Relaxed structures from a DFT study of an O vacancy near the interface of HfO2 on In-terminated InP(001)

They can include metastable forms and reference structures, such as a clean host or a free molecule. Learned potentials proposed many of the starting structures, and made any amorphous part.

A periodic cell (H2Hf40In48O90P40, charge +2), relaxed in r2SCAN:
220
Lattice="11.8136 0 0 0 11.8136 0 -0.8021 0.7051 27.9106" pbc="T T T"
O 1.451 1.473 0.173
In 9.104 5.636 0.195
In 11.583 8.962 0.311
In 5.221 9.343 0.259
In 11.551 3.177 0.491
H 9.836 10.498 0.529
In 8.831 0.187 0.699
In 2.768 0.143 1.199
P 7.162 4.541 1.534
P 1.343 4.834 1.574
P 4.014 7.602 1.642
P 10.037 7.497 1.663
P 6.962 10.558 1.717
P 4.368 1.92 1.868
P 1.061 10.386 2.029
P 10.105 1.829 2.094
In 5.649 6.104 3.008
In 8.483 9.023 3.112
In 2.671 3.366 3.194
In 11.586 6.087 3.179
In 5.663 0.228 3.334
In 11.508 0.213 3.448
In 8.47 3.259 3.356
In 2.652 8.932 3.372
P 7.047 7.547 4.621
P 1.272 1.761 4.699
P 4.197 4.746 4.674
P 10.042 4.707 4.727
P 4.112 10.545 4.732
P 9.945 10.471 4.699
P 7.086 1.707 4.818
P 1.134 7.522 4.799
In 2.641 0.224 6.213
In 8.559 0.17 6.223
In 5.567 3.216 6.205
In 11.506 3.164 6.163
In 2.678 6.102 6.23
In 8.528 6.143 6.189
In 5.603 9.032 6.158
In 11.463 9.061 6.203
P 4.095 1.726 7.669
P 10.052 1.658 7.664
P 1.144 4.642 7.658
P 7.05 4.672 7.702
P 4.116 7.612 7.696
P 9.997 7.595 7.68
P 7.072 10.497 7.66
P 1.129 10.56 7.676
In 8.551 3.144 9.107
In 2.579 3.166 9.135
In 11.483 6.12 9.138
In 5.575 12.011 9.055
In 5.566 6.144 9.203
In 8.545 9.049 9.169
In 2.592 9.062 9.158
In 11.464 11.992 9.208
P 7.068 1.615 10.553
P 10.001 4.634 10.592
P 3.99 4.678 10.629
P 4.107 10.578 10.569
P 1.105 1.728 10.654
P 1.1 7.602 10.661
P 7.07 7.621 10.676
P 10.037 10.444 10.708
In 5.532 3.124 11.884
In 2.583 12.002 12.006
In -0.317 3.271 12.138
In 8.562 6.095 12.1
In 5.59 9.163 12.075
In 8.477 11.908 12.06
In 2.493 6.116 12.19
In 11.439 8.935 12.297
P 9.919 1.675 13.417
P 6.91 4.608 13.37
P 4.089 1.699 13.491
P 4.104 7.685 13.483
P 1.233 10.55 13.583
P 7.015 10.58 13.742
P 0.922 4.791 13.772
P 9.951 7.403 13.761
In 8.304 3.072 14.721
In 2.78 3.42 14.716
In 11.259 11.901 14.748
In 5.579 6.159 14.834
In 2.883 9.251 15.018
In 5.402 12.07 15.043
In 8.383 8.882 15.134
O 10.074 10.27 15.333
O 3.926 5.05 15.583
O 9.672 4.244 15.708
In 11.018 6.012 15.727
O 7.083 7.162 15.94
O 4.387 10.451 16.002
H 2.226 8.471 16.412
O 7.457 2.657 16.613
O -0.348 7.999 16.749
O 2.633 2.881 16.795
O -0.227 11.892 16.803
O 1.006 5.745 17.095
Hf 10.807 9.883 17.142
O 5.314 1.012 17.258
O 8.743 8.977 17.317
Hf 2.976 4.998 17.387
Hf 9.041 3.923 17.615
O 10.191 5.661 17.663
O -0.159 3.033 17.914
Hf 5.02 10.681 17.867
O 7.029 11.118 17.86
O 3.257 6.912 17.965
Hf 7.366 7.137 17.957
O 9.234 1.817 18.059
Hf 1.167 7.63 18.096
O 5.835 8.703 18.095
Hf 7.309 1.308 18.198
Hf 3.706 1.977 18.173
O 4.551 3.953 18.247
O 7.437 5.034 18.193
O 0.842 9.662 18.184
Hf 11.132 1.227 18.423
O 3.178 11.798 18.36
O 10.038 10.962 18.739
Hf -0.135 4.816 18.869
O 1.951 4.624 19.123
Hf 8.272 9.959 19.117
O 5.921 6.536 19.255
Hf 4.379 7.783 19.445
O 9.796 4.06 19.528
O 8.51 7.743 19.518
O 4.153 9.841 19.535
O 6.526 2.544 19.633
Hf 5.887 4.561 19.637
Hf 2.002 10.531 19.595
O 0.657 12.014 19.642
O 0.062 6.902 19.683
O 2.275 8.293 19.876
O 3.253 2.467 20.069
O 7.873 12.095 20.11
O 10.505 1.513 20.54
O 4.082 5.347 20.638
O 6.803 9.712 20.636
O 5.082 12.155 20.642
O 0.171 4.26 20.841
O 9.581 9.671 20.801
Hf 2.223 4.278 21.062
Hf 10.929 11.381 21.081
Hf 9.553 7.155 21.207
O 0.612 9.897 21.211
Hf 6.808 1.394 21.405
Hf 10.17 3.345 21.38
Hf 1.099 7.789 21.524
O 4.736 7.977 21.471
Hf 4.994 10.254 21.466
O 2.919 11.08 21.473
O 6.404 4.883 21.631
Hf 3.439 1.286 21.713
O 9.22 5.275 21.808
O 8.211 2.758 22.061
O 1.916 2.629 22.162
Hf 8.15 10.015 22.166
O 1.912 6.004 22.287
O 11.119 7.628 22.308
Hf 4.891 6.09 22.401
O 5.04 2.15 22.508
O 8.251 7.961 22.486
O 0.358 12.171 22.523
O 6.633 11.417 22.628
O 9.604 11.336 22.711
O 2.155 8.692 23.023
Hf 7.793 4.584 23.234
Hf 1.61 10.67 23.156
O 11.118 3.414 23.278
O 3.874 4.522 23.355
O 4.558 10.161 23.434
O 2.695 0.756 23.659
Hf 0.684 2.015 23.736
O 6.456 6.095 23.885
O -0.167 9.957 24.131
O 3.989 6.849 24.177
O 8.055 9.845 24.204
O 9.001 5.984 24.309
O 6.585 3.224 24.388
Hf 2.151 5.717 24.396
Hf 4.671 2.983 24.456
O 1.754 3.688 24.608
O 0.078 6.121 24.648
Hf 8.004 7.758 24.609
O 10.751 0.975 24.709
O 8.943 3.471 24.665
Hf 6.186 10.839 24.656
Hf 9.873 10.886 24.72
O 6.012 8.558 24.807
O 5.167 0.853 24.918
Hf 3.668 8.828 24.857
Hf 10.416 4.736 25.095
Hf -0.074 8.157 25.103
O 2.332 10.394 25.072
O 7.913 11.983 25.287
O 1.948 7.632 25.391
O 9.767 8.532 25.388
O 1.302 1.325 25.705
Hf 7.846 2.107 25.666
Hf 5.439 6.532 25.748
Hf 3.315 12.11 25.705
O 5.052 4.596 26.067
O 4.711 10.428 26.082
O 3.611 2.414 26.245
O -0.309 3.427 26.253
O 7.293 6.948 26.411
Hf -0.605 1.185 26.632
Hf 1.768 3.3 26.589
O 2.243 5.256 26.574
O 10.708 11.051 26.634
O 4.18 7.792 26.675
O 9.378 1.901 27.009
O 9.718 5.2 27.048
O 0.175 8.33 27.1
O 6.725 2.226 27.314
In 1.966 7.134 27.603
O 3.064 11.647 27.672
In 5.159 3.48 27.891

A periodic cell (H2Hf40In48O90P40, charge +1, net moment 1 μB), relaxed in r2SCAN:
220
Lattice="11.8136 0 0 0 11.8136 0 -0.8021 0.7051 27.9106" pbc="T T T"
H 9.511 10.534 0.138
O 1.291 1.656 0.168
In 9.278 5.431 0.199
In 11.532 8.919 0.276
In 5.224 9.212 0.284
In 11.364 3.136 0.628
In 8.643 0.142 0.705
In 2.683 0.141 1.137
P 7.059 4.593 1.521
P 9.931 7.533 1.63
P 1.194 4.794 1.69
P 3.901 7.554 1.658
P 4.252 1.919 1.848
P 6.842 10.515 1.803
P 0.965 10.41 1.982
P 9.942 1.709 2.158
In 5.515 6.046 3.022
In 8.421 9.009 3.147
In 2.601 3.341 3.24
In 11.447 6.145 3.198
In 5.529 0.224 3.349
In 8.338 3.259 3.318
In 2.552 8.939 3.345
In 11.415 0.161 3.487
P 6.96 7.505 4.613
P 1.185 1.727 4.712
P 4.111 4.711 4.735
P 9.944 4.679 4.707
P 4.016 10.517 4.746
P 6.993 1.687 4.817
P 1.057 7.531 4.808
P 9.876 10.43 4.759
In 5.54 9.003 6.148
In 2.568 0.203 6.227
In 8.482 0.161 6.229
In 5.499 3.18 6.231
In 11.424 3.154 6.152
In 2.591 6.094 6.239
In 8.444 6.107 6.18
In 11.4 9.032 6.246
P 10 1.632 7.666
P 4.037 1.688 7.691
P 1.079 4.611 7.661
P 6.997 4.629 7.711
P 9.932 7.538 7.685
P 4.063 7.583 7.697
P 1.084 10.529 7.692
P 7.018 10.456 7.664
In 8.506 3.109 9.112
In 2.538 3.154 9.143
In 11.433 6.087 9.143
In 5.537 11.974 9.061
In 5.517 6.106 9.194
In 2.557 9.038 9.16
In 8.495 8.998 9.173
In 11.441 11.979 9.203
P 7.034 1.579 10.553
P 9.978 4.584 10.591
P 3.952 4.665 10.648
P 4.077 10.535 10.569
P 1.104 1.687 10.661
P 7.036 7.539 10.678
P 1.075 7.561 10.656
P 10.044 10.388 10.668
In 5.49 3.091 11.891
In 5.55 9.091 12.047
In 8.491 11.848 12.002
In 2.609 11.988 12.033
In -0.317 3.239 12.119
In 8.529 6.005 12.112
In 2.473 6.12 12.217
In 11.439 8.901 12.293
P 9.952 1.616 13.354
P 6.935 4.485 13.405
P 4.143 1.627 13.516
P 4.065 7.689 13.549
P 1.265 10.497 13.585
P 7.043 10.471 13.607
P 9.951 7.342 13.727
P 0.942 4.722 13.782
In 8.286 2.836 14.75
In 2.835 3.363 14.718
In 11.285 11.861 14.699
In 5.604 6.114 14.765
In 5.79 12.182 14.987
In 8.385 8.846 15.064
In 3.004 9.397 15.093
O 10.089 10.223 15.262
O 3.985 5.007 15.572
In 11.144 6.026 15.639
O 9.466 4.19 15.728
O 7.049 7.171 15.89
O 4.526 10.681 15.946
O 7.147 1.596 16.035
O -0.202 8.024 16.616
H 2.509 8.903 16.707
O 2.611 2.918 16.783
O -0.246 11.871 16.767
O 1.11 5.736 17.08
Hf 10.774 9.864 17.086
O 8.734 8.915 17.27
Hf 3.057 4.994 17.376
O 10.366 5.687 17.563
O 5.223 1.071 17.741
Hf 9.132 4.104 17.682
O 6.96 11.075 17.848
O 9.062 2.027 17.885
O -0.247 2.998 17.919
Hf 7.301 7.2 17.897
Hf 4.939 10.783 17.873
O 3.283 6.919 17.984
O 7.404 5.033 18.081
Hf 1.22 7.649 18.064
O 5.817 8.709 18.085
Hf 7.251 1.238 18.241
Hf 3.532 1.979 18.276
O 4.565 3.905 18.28
O 0.687 9.63 18.307
O 3.016 11.785 18.341
Hf 10.97 1.186 18.367
O 9.834 11.068 18.497
Hf 0.008 4.797 18.841
O 2.044 4.504 19.1
Hf 8.226 9.959 19.08
O 5.94 6.551 19.265
Hf 4.397 7.82 19.449
O 8.505 7.741 19.483
O 4.145 9.882 19.547
O 9.879 4.265 19.563
O 0.202 6.831 19.614
Hf 1.941 10.528 19.631
O 0.534 12.003 19.596
O 6.606 2.614 19.689
Hf 5.879 4.573 19.655
O 2.285 8.333 19.899
O 7.795 12.13 20.06
O 3.24 2.452 20.179
O 10.412 1.533 20.471
O 4.122 5.36 20.645
O 6.805 9.722 20.644
O 9.574 9.841 20.711
O 5.053 12.183 20.742
O 0.25 4.218 20.81
Hf 2.276 4.274 21.099
Hf 9.473 7.08 21.174
Hf 10.973 11.47 21.17
O 0.619 9.933 21.276
Hf 6.791 1.456 21.429
Hf 10.2 3.37 21.369
Hf 1.105 7.759 21.529
O 4.722 8.014 21.476
Hf 5.001 10.266 21.496
O 2.907 11.07 21.518
O 6.455 4.919 21.635
Hf 3.454 1.286 21.829
O 9.217 5.227 21.821
O 8.238 2.748 22.096
O 11.079 7.599 22.139
Hf 8.178 10.051 22.15
O 1.977 2.68 22.273
O 1.967 6.009 22.303
Hf 4.965 6.132 22.416
O 8.273 7.991 22.458
O 5.062 2.196 22.569
O 6.652 11.419 22.636
O 0.409 12.252 22.561
O 9.609 11.38 22.73
O -0.614 3.434 23.174
O 1.896 8.608 23.221
Hf 1.62 10.692 23.207
O 3.978 4.603 23.328
Hf 7.816 4.577 23.28
O 4.579 10.112 23.47
O 2.695 0.743 23.74
Hf 0.738 2.098 23.872
O 6.525 6.125 23.9
O -0.137 10.057 24.141
O 9.101 5.994 24.246
O 4.068 6.913 24.218
O 8.101 9.868 24.203
Hf 4.635 3.042 24.528
O 6.588 3.279 24.477
Hf 2.301 5.726 24.466
O 9.007 3.5 24.643
O 0.238 6.172 24.562
Hf 8.131 7.764 24.612
O 10.81 0.947 24.703
O 2.167 3.615 24.661
Hf 6.232 10.879 24.671
Hf 9.89 10.879 24.742
O 5.169 0.866 24.923
O 6.134 8.563 24.861
Hf 10.563 4.745 24.98
Hf 0.149 8.224 25.035
Hf 3.753 8.836 24.997
O 2.373 10.361 25.126
O 9.918 8.549 25.268
O 7.942 12.053 25.27
O 2.089 7.594 25.595
Hf 7.908 2.172 25.69
O -0.058 3.206 25.724
Hf 5.584 6.588 25.801
Hf 3.357 12.089 25.79
O 1.414 1.21 25.886
O 4.964 4.67 26.048
O 4.781 10.449 26.122
O 3.702 2.39 26.398
O 7.478 6.865 26.403
Hf -0.603 1.217 26.616
Hf 1.82 3.258 26.653
O 2.116 5.225 26.66
O 10.648 11.083 26.674
O 4.416 7.887 26.763
O 10.111 5.136 26.89
O 9.472 2.097 27.014
O 0.162 8.352 27.066
O 6.736 2.26 27.322
O 3.091 11.575 27.747
In 1.717 7.017 27.769
In 5.137 3.51 27.898

A periodic cell (H2Hf40In48O90P40, charge +2), relaxed in r2SCAN:
220
Lattice="11.8136 0 0 0 11.8136 0 -0.8021 0.7051 27.9106" pbc="T T T"
In 5.996 2.787 0.047
O 1.463 1.46 0.184
In 9.076 5.671 0.229
In 5.21 9.319 0.247
In 11.563 9.004 0.375
In 11.553 3.178 0.534
H 9.901 10.48 0.611
In 8.843 0.164 0.742
In 2.786 0.143 1.21
P 7.188 4.537 1.587
P 1.371 4.817 1.588
P 10.056 7.485 1.702
P 4.036 7.589 1.672
P 6.977 10.515 1.704
P 4.397 1.899 1.891
P 10.121 1.812 2.124
P 1.095 10.387 2.066
In 5.665 6.093 3.043
In 8.496 8.999 3.132
In 2.697 3.346 3.209
In 11.614 6.065 3.197
In 5.7 0.195 3.335
In 8.499 3.242 3.396
In 2.679 8.917 3.398
In 11.533 0.201 3.478
P 7.075 7.524 4.643
P 1.308 1.742 4.714
P 4.224 4.715 4.689
P 10.083 4.683 4.747
P 9.968 10.446 4.705
P 4.156 10.521 4.742
P 7.119 1.664 4.829
P 1.164 7.495 4.811
In 2.686 0.201 6.218
In 11.543 3.137 6.183
In 5.597 3.174 6.208
In 2.707 6.072 6.242
In 8.559 6.111 6.202
In 5.636 9.006 6.179
In 11.486 9.032 6.206
In 8.591 11.945 6.245
P 10.097 1.616 7.668
P 4.136 1.693 7.681
P 1.186 4.607 7.671
P 7.087 4.623 7.693
P 4.152 7.575 7.699
P 10.033 7.558 7.682
P 1.175 10.523 7.656
P 7.113 10.452 7.682
In 8.585 3.094 9.103
In 11.519 6.086 9.139
In 2.625 9.028 9.15
In 5.615 11.971 9.067
In 2.627 3.137 9.152
In 5.601 6.089 9.19
In 8.58 8.987 9.189
In 11.532 11.955 9.197
P 7.107 1.578 10.552
P 10.046 4.582 10.574
P 4.028 4.66 10.644
P 4.137 10.529 10.559
P 1.175 1.674 10.654
P 7.106 7.527 10.674
P 1.143 7.562 10.654
P 10.123 10.384 10.672
In 5.553 3.081 11.89
In 5.602 9.072 12.035
In 8.557 11.84 11.999
In 2.662 11.971 12.035
In -0.259 3.227 12.104
In 8.583 5.982 12.108
In 2.527 6.104 12.208
In -0.318 8.887 12.298
P 9.997 1.622 13.353
P 6.982 4.475 13.413
P 4.19 1.623 13.506
P 4.113 7.673 13.541
P 1.298 10.496 13.592
P 7.096 10.453 13.588
P 9.988 7.333 13.722
P 0.981 4.719 13.768
In 2.867 3.355 14.698
In 11.303 11.848 14.701
In 8.319 2.818 14.76
In 5.63 6.089 14.771
In 5.835 12.162 14.954
In 8.407 8.82 15.064
In 3.035 9.377 15.073
O 10.088 10.225 15.266
O 4.004 4.993 15.589
In 11.132 6.008 15.641
O 9.483 4.186 15.746
O 7.076 7.155 15.898
O 4.561 10.662 15.911
O 7.164 1.576 16.038
O -0.208 8.035 16.595
H 2.546 8.899 16.704
O 2.582 2.905 16.765
O -0.299 11.893 16.776
O 1.088 5.736 17.067
Hf 10.754 9.86 17.096
O 8.752 8.919 17.289
Hf 3.027 4.973 17.367
O 10.334 5.718 17.572
O 5.215 1.055 17.736
Hf 9.144 4.092 17.699
Hf 4.942 10.773 17.837
O 6.965 11.063 17.842
O 9.039 2.018 17.907
O -0.345 3.054 17.932
Hf 7.282 7.142 17.908
O 3.27 6.894 17.978
Hf 1.228 7.665 18.017
O 7.389 4.988 18.092
O 5.83 8.696 18.087
Hf 7.235 1.223 18.239
Hf 3.508 1.956 18.245
O 4.526 3.871 18.294
O 0.675 9.643 18.274
O 3 11.761 18.275
Hf 10.95 1.211 18.369
O 9.86 11.046 18.593
Hf -0.035 4.849 18.864
O 1.993 4.492 19.093
Hf 8.201 9.925 19.078
O 5.853 6.488 19.208
Hf 4.383 7.836 19.416
O 8.451 7.694 19.493
O 4.147 9.895 19.524
O 9.824 4.354 19.611
O 0.232 6.851 19.587
Hf 1.922 10.553 19.586
O 0.518 12.027 19.588
O 6.587 2.585 19.701
Hf 5.849 4.527 19.666
O 2.284 8.364 19.845
O 3.152 2.398 20.145
O 7.782 12.099 20.072
O 10.372 1.547 20.47
O 6.765 9.693 20.642
O 4.08 5.215 20.702
O 9.522 9.753 20.729
O 5.035 12.173 20.737
O 0.194 4.217 20.831
Hf 2.215 4.233 21.078
Hf 10.88 11.424 21.078
Hf 9.424 7.057 21.196
O 0.547 9.914 21.219
Hf 6.781 1.427 21.435
Hf 10.15 3.377 21.393
O 4.704 7.93 21.444
Hf 1.089 7.789 21.465
Hf 4.963 10.267 21.46
O 2.851 11.086 21.462
O 6.415 4.915 21.657
Hf 3.424 1.268 21.801
O 9.184 5.223 21.918
O 8.198 2.743 22.123
O 11.065 7.563 22.093
Hf 8.129 10.008 22.152
O 1.928 2.645 22.256
O 1.904 6.006 22.276
Hf 4.86 6.071 22.42
O 8.222 7.949 22.493
O 0.303 12.196 22.511
O 5.035 2.185 22.55
O 6.627 11.404 22.636
O 9.568 11.342 22.714
O 2.111 8.689 23.002
Hf 1.546 10.653 23.146
O 11.07 3.387 23.244
Hf 7.761 4.563 23.303
O 4.525 10.156 23.424
O 3.849 4.528 23.452
O 2.636 0.706 23.677
Hf 0.633 2.023 23.753
O 6.413 6.084 23.925
O -0.224 9.935 24.127
O 3.959 6.866 24.186
O 8.046 9.837 24.199
Hf 2.102 5.746 24.395
O 8.947 5.986 24.369
Hf 4.673 2.991 24.512
O 6.59 3.206 24.456
O 1.627 3.739 24.628
Hf 7.973 7.767 24.641
O 10.704 0.979 24.736
O 8.95 3.479 24.739
O 0.016 6.184 24.673
Hf 6.163 10.828 24.652
Hf 9.836 10.897 24.73
O 5.994 8.573 24.818
O 5.125 0.84 24.919
Hf 3.634 8.836 24.856
O 2.278 10.378 25.073
Hf 10.377 4.786 25.182
Hf -0.09 8.199 25.212
O 7.884 11.961 25.315
O 1.924 7.641 25.407
O 9.731 8.516 25.442
O 1.263 1.34 25.705
Hf 7.856 2.088 25.71
Hf 3.277 12.099 25.705
Hf 5.402 6.526 25.767
O 5.061 4.592 26.137
O 4.671 10.422 26.07
O 3.557 2.415 26.225
O -0.361 3.431 26.311
O 7.246 6.967 26.446
Hf 1.734 3.32 26.591
O 2.241 5.272 26.572
O 10.716 11.031 26.634
Hf -0.61 1.17 26.661
O 4.152 7.807 26.688
O 9.367 1.853 27.061
O 9.71 5.238 27.103
O 0.188 8.358 27.185
O 6.722 2.211 27.344
In 1.985 7.132 27.635
O 3.048 11.629 27.673

A periodic cell (H2Hf40In48O90P40, charge +2), relaxed in r2SCAN:
220
Lattice="11.8136 0 0 0 11.8136 0 -0.8021 0.7051 27.9106" pbc="T T T"
In 5.945 2.777 0.002
O 1.439 1.485 0.157
In 8.916 5.773 0.346
In 5.178 9.392 0.252
In 11.537 9.052 0.391
In 11.565 3.182 0.622
H 9.876 10.506 0.597
In 8.813 0.194 0.717
In 2.753 0.182 1.198
P 7.091 4.529 1.615
P 1.373 4.856 1.602
P 10.035 7.543 1.742
P 4.027 7.625 1.656
P 6.96 10.554 1.712
P 4.381 1.916 1.887
P 10.086 1.813 2.141
P 1.077 10.422 2.076
In 5.623 6.126 3.063
In 2.691 3.372 3.218
In 11.602 6.092 3.207
In 8.476 9.047 3.161
In 5.681 0.226 3.346
In 8.47 3.263 3.402
In 2.667 8.944 3.391
In 11.513 0.22 3.5
P 1.299 1.762 4.719
P 4.208 4.737 4.71
P 10.068 4.699 4.745
P 7.059 7.546 4.651
P 4.145 10.538 4.747
P 9.957 10.471 4.735
P 7.106 1.685 4.843
P 1.16 7.522 4.814
In 2.675 0.216 6.224
In 5.594 3.199 6.224
In 11.532 3.156 6.187
In 8.549 6.131 6.204
In 5.623 9.025 6.191
In 11.486 9.051 6.22
In 8.581 0.16 6.266
In 2.695 6.098 6.256
P 10.095 1.637 7.684
P 4.134 1.704 7.681
P 1.183 4.619 7.674
P 7.091 4.641 7.708
P 4.15 7.589 7.716
P 10.035 7.565 7.683
P 1.174 10.537 7.673
P 7.108 10.468 7.69
In 2.63 3.148 9.15
In 8.588 3.114 9.126
In 11.521 6.094 9.143
In 5.613 11.989 9.074
In 5.603 6.103 9.208
In 2.629 9.044 9.169
In 8.585 8.999 9.184
In 11.53 11.972 9.213
P 7.102 1.594 10.561
P 10.073 4.585 10.592
P 4.145 10.548 10.572
P 1.188 1.689 10.659
P 4.035 4.653 10.652
P 7.124 7.54 10.676
P 1.152 7.556 10.659
P 10.121 10.389 10.675
In 5.547 3.077 11.925
In 5.629 9.093 12.034
In 8.544 11.843 11.996
In 2.674 11.995 12.049
In -0.23 3.231 12.132
In 8.612 6 12.107
In 2.535 6.088 12.212
In -0.305 8.889 12.291
P 10.03 1.597 13.331
P 7.016 4.485 13.398
P 4.138 7.654 13.496
P 4.174 1.638 13.559
P 1.32 10.49 13.579
P 7.075 10.503 13.605
P 10.013 7.342 13.729
P 1.025 4.701 13.82
In 8.358 2.817 14.711
In 5.679 6.111 14.739
In 11.324 11.829 14.696
In 2.913 3.374 14.831
In 8.422 8.865 15.022
In 3.072 9.348 15.024
In 5.793 12.179 15.038
O 10.135 10.201 15.282
O 9.619 4.167 15.644
O 4.11 4.994 15.634
In 11.212 6.014 15.638
O 7.058 7.292 15.807
O 4.57 10.576 15.948
O 7.215 1.588 15.986
O -0.165 7.968 16.624
H 2.541 8.81 16.607
O -0.247 11.864 16.769
O 2.825 2.918 16.928
O 1.265 5.732 17.057
Hf 10.811 9.8 17.098
O 8.814 8.873 17.277
Hf 3.356 4.985 17.504
O 5.342 0.941 17.585
Hf 9.284 4.005 17.593
O 9.116 1.874 17.727
O 7.504 5.075 17.669
O 10.416 5.644 17.677
Hf 7.317 7.168 17.813
O 7.047 10.967 17.815
Hf 5.004 10.676 17.868
O 3.401 6.945 17.964
Hf 1.38 7.683 17.986
O 11.282 3.115 18.088
O 5.889 8.64 18.136
Hf 7.334 1.114 18.185
O 0.787 9.649 18.203
Hf 10.976 1.135 18.365
Hf 3.832 2.002 18.377
O 4.849 3.946 18.393
O 3.145 11.811 18.406
O 9.953 10.966 18.645
Hf 0.203 4.897 18.728
O 2.133 4.47 19.098
Hf 8.238 9.846 19.101
O 5.99 6.375 19.212
Hf 6.62 4.446 19.519
O 0.36 6.829 19.546
O 8.484 7.654 19.465
O 4.195 9.8 19.545
O 6.485 2.375 19.609
O 8.705 3.984 19.62
Hf 4.462 7.681 19.557
Hf 1.991 10.549 19.579
O 0.553 12.002 19.59
O 2.33 8.363 19.85
O 7.84 12.023 20.073
O 3.31 2.535 20.219
O 10.335 1.469 20.392
O 0.052 4.244 20.635
O 6.788 9.695 20.626
O 3.745 5.773 20.736
O 5.018 12.152 20.688
O 9.526 9.651 20.771
Hf 10.876 11.351 21.038
Hf 2.183 4.314 21.109
Hf 10.015 3.31 21.235
Hf 9.396 7.142 21.234
O 0.559 9.881 21.184
Hf 6.754 1.358 21.395
Hf 1.097 7.771 21.433
Hf 4.958 10.235 21.464
O 2.857 11.086 21.457
O 6.397 4.906 21.563
O 4.868 8.019 21.56
Hf 3.415 1.28 21.782
O 9.203 5.252 21.84
O 8.125 2.725 22.107
O 11.07 7.602 22.065
O 1.854 2.639 22.169
Hf 8.104 10.02 22.163
O 1.611 5.943 22.369
Hf 4.875 6.077 22.374
O 8.164 7.972 22.529
O 0.277 12.135 22.479
O 5.047 2.111 22.564
O 6.592 11.39 22.624
O 9.559 11.328 22.69
O 2.165 8.685 22.949
O 10.948 3.135 22.961
Hf 1.541 10.634 23.122
O 3.8 4.473 23.294
Hf 7.797 4.578 23.266
O 4.496 10.203 23.44
O 2.599 0.719 23.649
Hf 0.562 2.004 23.651
O 6.417 6.048 23.92
O 3.91 6.811 24.149
O -0.251 9.934 24.123
O 8 9.856 24.218
O 8.922 6.039 24.339
O 6.602 3.227 24.419
Hf 1.995 5.759 24.381
Hf 4.676 2.993 24.458
O 1.481 3.764 24.563
O 10.628 0.996 24.728
Hf 7.92 7.79 24.662
Hf 6.119 10.853 24.658
Hf 9.809 10.92 24.715
O 8.983 3.56 24.759
O -0.086 6.21 24.828
O 5.93 8.55 24.801
Hf 3.613 8.817 24.807
O 5.095 0.856 24.928
O 2.257 10.372 25.051
Hf -0.133 8.243 25.275
O 7.854 11.998 25.288
Hf 10.223 4.958 25.449
O 1.874 7.661 25.356
O 9.681 8.523 25.484
O 1.195 1.356 25.662
Hf 7.859 2.124 25.678
Hf 5.36 6.504 25.73
Hf 3.228 12.113 25.669
O 3.497 2.441 26.145
O 5.025 4.572 26.087
O 4.639 10.422 26.072
O -0.439 3.502 26.349
Hf 1.667 3.329 26.516
O 7.192 6.961 26.46
Hf -0.649 1.195 26.639
O 2.201 5.268 26.552
O 10.702 11.05 26.623
O 4.084 7.761 26.651
O 9.332 1.877 27.064
O 0.196 8.405 27.23
O 6.702 2.238 27.304
O 9.587 5.316 27.301
In 2.011 7.149 27.602
O 3.01 11.678 27.649
